First-principles data

Task: estimate the DSH result for LiFeSn₂O₆ (#146) (↑↑ spin arrangement).
Answer: net magnetic moment μ 0.50 μ_B/atom

Q: What does optB88-vdW+SOC give for CoCu₅ (#10)?
A: The net magnetic moment μ is 0.20 μ_B/atom.

Q: What does HSEsol give for Ta₂Ru₇Co (#156)?
A: The net magnetic moment μ is 0.21 μ_B/atom.

Task: estimate the DFT-PBEsol result for CrPd₄Au₃ (#139) (AFM stacking of FM (101) layers).
Answer: net magnetic moment μ 0.00 μ_B/atom

Task: estimate the DFT-r2SCAN result for MgVN₂ (#166) (moments aligned ferromagnetically).
Answer: net magnetic moment μ 0.24 μ_B/atom

Q: What does DFT-HSE06 give for TiMnO₃-II (remark: not the ground state)?
A: The net magnetic moment μ is 1.00 μ_B/atom.

Task: estimate the TASK result for CuCo₂Sn₂ (#51) (-0.8% (100) biaxial strain).
Answer: net magnetic moment μ 0.25 μ_B/atom

Task: estimate the DFT (LDA) result for Fe₃In (#194) (120° magnetic order).
Answer: net magnetic moment μ 0.00 μ_B/atom

Q: What does DFT-PBEsol give for Zr2RhCo (R-3m)?
A: The net magnetic moment μ is 0.00 μ_B/atom.

Task: estimate the DFT-r2SCAN result for Fe₇Rh₃PdNi₃ (#99) (remark: doubtful: it relaxed to a cell whose proportions differ from the given one's by over 8%).
Answer: net magnetic moment μ 1.97 μ_B/atom

Task: estimate the OFR2 result for Ba₃NbFe₂S₉ (#164) (under an applied pressure of 1 GPa).
Answer: net magnetic moment μ 0.52 μ_B/atom

Q: What does DFT-PBEsol give for Fe₅PdNi₆ (#65) (under uniaxial strain of -1.5% in the [100] direction)?
A: The net magnetic moment μ is 1.45 μ_B/atom.